| Formula | Symmetry | Case | Theory | Remark | Result | experiment |
|---|---|---|---|---|---|---|
| Mo3WS8 | Imm2 | neutral S vacancy (site 4 of 4), 24-atom cell | GFN1-xTB (tight binding) | doubtful: it relaxed to a cell whose proportions differ from the given one's by over 8% | calculated widest gap near the Fermi level 0.545 eV; calculated gap between filled and empty levels 0.545 eV | - |
| WMo2ReS8 | No. 25 | phosphorus replacing sulfur (PS) (next to 1 Mo and 2 W), doped with 12.5% phosphorus | LDA | - | density of states within about 0.4 eV of the Fermi level 0.331 states/eV per atom | - |
| CrNbSe4 | Pmn21 | sheet, 2 layers | HSE06 | doubtful: this k-mesh is coarse for a metal | work function 5.6 eV | - |
| PbSnTe2(110) slab | No. 123 | 6.4-Å-thick slab | HSE06 | - | calculated smallest direct gap 1.251 eV | - |
| stishovite (SiO2) | P42/mnm | (100) surface, 10.6 Å film | PBE+D3 | - | ionization potential 8.6 eV | SiO2 (amorphous): ionisation energy 9.4 eV |
| ordered Mg0.625Hg0.375 | No. 193 | - | rev-vdW-DF2 | - | density of states within about 0.4 eV of the Fermi level 0.313 states/eV per atom | - |
| SnSi2Ge3 | No. 156 | vanadium replacing tin, on 1 of 4 sublattice sites | PBE | - | lattice constant a 4.023 Å; lattice constant c 10.18 Å; mean distance from the doped site to its 4 nearest neighbours 2.452 Å; change in volume per atom -2.771 % | - |
| ordered Ga0.75Al0.25N | No. 35 | neutral vacancy on the aluminum sublattice (VAl), (110) biaxial strain ε = +1%, 32-atom cell, relative to the pure elements | MACE-MPA-0 (machine-learned potential) | - | formation energy 8.3 eV | - |
| WMoGeSi3 | Amm2 | (010) surface, 9.1 Å film | PBEsol | - | surface energy 2.3 J/m² | - |
| alpha-NaHg | - | - | r²SCAN | - | density of states within about 0.2 eV of the Fermi level 0.385 states/eV per atom | - |
| Fe4Mn2CoPt | No. 123 | - | PET-OMat-S (machine-learned potential) | - | volume 12 Å³ per atom | - |
| ordered InTe0.5Se0.5 | No. 160 | 2D slab, 2-layer slab | HSE06@PBE | doubtful | electron affinity 4.1 eV | - |
| YCI | - | 2D slab | LDA | - | density of states within about 0.4 eV of the Fermi level 0.259 states/eV per atom | - |
| OsS2(100) slab | No. 58 | 9.0-Å-thick slab | LDA | - | work function 5.2 eV | - |
| H4CoO2Cl2 | No. 12 | iron replacing cobalt (FeCo), on 1 of 4 sublattice sites | PBEsol0 | - | calculated gap between filled and empty levels 3.913 eV; net spin moment of the cell 13 μB; largest spin moment on one atom 3.667 μB | - |
| Ge2N2O(010) slab | No. 36 | 5.8-Å-thick slab | LDA | - | ionization potential 6.7 eV | - |
| Mg14MoGa | Amm2 | neutral Mg vacancy (site 4 of 7), 32-atom cell | PBEsol | - | density of states within about 0.4 eV of the Fermi level 0.550 states/eV per atom | - |
| L12 Pt3Pb | Pm-3m | - | r²SCAN | - | density of states within about 0.4 eV of the Fermi level 0.277 states/eV per atom | - |
| Mg4InSb | No. 166 | neutral nitrogen interstitial defect (N(i)), relative to the pure elements, supercell of 24 atoms | PET-OMat-S (machine-learned potential) | - | formation energy -0.1 eV | - |
| ordered Ga0.5Al0.5Sb0.5As0.5(11-20) slab | No. 160 | 4.2-Å-thick slab | r²SCAN | - | electron affinity 3.6 eV | - |
| cubic ScN | - | - | PBEsol | - | calculated gap between filled and empty levels 0.090 eV | - |
| ScCuSi | P-62m | (10-10) surface, 5.5 Å film | PET-OMAD-S (machine-learned potential) | - | surface energy 2.0 J/m² | - |
| SnBi | No. 64 | - | r²SCAN | - | density of states within about 0.2 eV of the Fermi level 0.499 states/eV per atom | - |
| CoPdNi(100) slab | No. 107 | 3.9-Å-thick slab | EAM (force field) | - | surface energy 2.0 J/m² | - |